Computed values

With r2SCAN ΔSCF on r2SCAN+rVV10 geometries, we obtain for a surface Si atom (bonded to 3 N, and to O of the adsorbate; 0.3 Å below the adsorbate-free surface's top heavy atom) beside intact adsorbed AlMe2(OiPr) on bare (0001) face of beta-Si₃N₄ (coverage 0.67 per nm²) (remark: its lab check passed, but had no case like this; the surface is metastable, as it has a lower form; at best metastable, as a reacted form is lower) a Si 2p3/2 core ionization energy (relative to the vacuum level of the surface with no adsorbate, calibrated using one experimental peak) of 107.98 eV, a Si 2p3/2 relative binding energy (substrate line set to zero) of 1.17 eV, a Si 2p3/2 initial-state shift vs. the substrate line of 1.08 eV and a final-state contribution to the Si 2p3/2 core-level shift relative to the substrate peak of 0.09 eV.
Calculations on a Si atom (bonded to 2 H, and to O of the surface) of intact adsorbed SiH2 on alpha-quartz SiO₂(0001) bearing 9.7 geminal silanol groups per square nanometer (coverage 0.70 per nm²) with HSE06 ΔSCF on r2SCAN+rVV10 geometries (remark: its lab check passed, but had no case like this) yield a Si 2p3/2 core ionization energy (relative to the vacuum level of the surface with no adsorbate, calibrated using one experimental peak) of 105.75 eV and a Si 2p3/2 relative binding energy (substrate line set to zero) of -2.99 eV.
Calculations on a surface Si atom (bonded to 3 Ge, and to N of the adsorbate; 0.3 Å below the adsorbate-free surface's top heavy atom) beside intact adsorbed SiMe3(NHSiMe3) on clean, dimerized Si₀.₅Ge₀.₅(100) with p(2x2) dimer buckling (coverage 0.82 per nm²) with r2SCAN ΔSCF on r2SCAN+rVV10 geometries (remark: its lab check passed, but had no case like this; one random arrangement of the alloy) yield a Si 2p3/2 core ionization energy (relative to the vacuum level of the surface with no adsorbate, calibrated using one experimental peak) of 105.01 eV, a Si 2p3/2 relative binding energy (substrate line set to zero) of 0.80 eV, a Si 2p3/2 initial-state shift vs. the substrate line of 0.77 eV and a final-state contribution to the Si 2p3/2 core-level shift relative to the substrate peak of 0.03 eV.
Calculations on a surface Si atom (bonded to 3 Co and 3 Si, and to N of the adsorbate; level with the adsorbate-free surface's top heavy atom) beside intact adsorbed HNEtMe on bare CoSi2(111), ending in a Si-Co-Si trilayer (coverage 0.91 per nm²) with RPBE ΔSCF on r2SCAN+rVV10 geometries (remark: its lab check passed, but had no case like this) yield a Si 2p3/2 binding energy (referenced to the Fermi level, calibrated to one measured line) of 99.53 eV and a Si 2p3/2 relative binding energy (substrate line set to zero) of 0.04 eV.
With RPBE ΔSCF on r2SCAN+rVV10 geometries, we obtain for a surface Si atom (bonded to 2 Si and 4 Ti, and to C of the adsorbate; 0.1 Å below the adsorbate-free surface's top heavy atom) beside intact adsorbed CH2 on pristine C54 TiSi₂(001) (coverage 0.64 per nm²) (remark: its lab check passed, but had no case like this; the thin slab distorts; the surface is metastable, as it has a lower form) a Si 2p3/2 binding energy (referenced to the Fermi level, calibrated to one measured line) of 99.50 eV and a Si 2p3/2 relative binding energy (substrate line set to zero) of 0.42 eV.
Calculations on a surface Si atom (bonded to O and 2 Si, and to C of the adsorbate; 1.4 Å below the adsorbate-free surface's top heavy atom) beside reacted CH2 (inserted into a surface Si-Si bond) on Si(100)-(2×1) slab with one OH at the same end of every dimer in a row and one H at the opposite end (coverage 0.85 per nm²) with HSE06 ΔSCF on r2SCAN+rVV10 geometries (remark: the surface is metastable, as it has a lower form; other products may be lower) yield a Si 2p3/2 core ionization energy (relative to the vacuum level of the surface with no adsorbate, calibrated using one experimental peak) of 104.80 eV and a Si 2p3/2 relative binding energy (substrate line set to zero) of 1.12 eV.
Calculations on a Si atom (in Cl3Si; bonded to 3 Cl, and to Ti of the surface) of the adsorbed product of the step Si2Cl6 → SiCl3* + SiCl3* (SiCl3 = trichlorosilyl) on bare r-TiO₂(110) (rutile phase) (coverage 0.87 per nm²) with HSE06 ΔSCF on r2SCAN+rVV10 geometries (remark: its lab check passed, but had no case like this; the product may have lower forms) yield a Si 2p3/2 core ionization energy (relative to the vacuum level of the surface with no adsorbate, calibrated using one experimental peak) of 107.18 eV.